NaAcPb2SeS3 (Immm) | hybrid DFT (HSE06) (remark: doubtful: it includes the strain energy of another functional's geometry) | formation energy referenced to the I4/mmm phases of NaAcPb₂S₄ and NaAcPb₂Se₄: 11.60 meV atom⁻¹
NaAcPb2Se2S2 (Imm2) | hybrid DFT (HSE06) (remark: doubtful: it includes the strain energy of another functional's geometry) | formation energy referenced to the I4/mmm phases of NaAcPb₂S₄ and NaAcPb₂Se₄: 7.362 meV atom⁻¹
NaAcPb₂Se₃S (Immm) | hybrid DFT (HSE06) (remark: doubtful: it includes the strain energy of another functional's geometry) | formation energy referenced to the I4/mmm phases of NaAcPb₂S₄ and NaAcPb₂Se₄: 2.573 meV atom⁻¹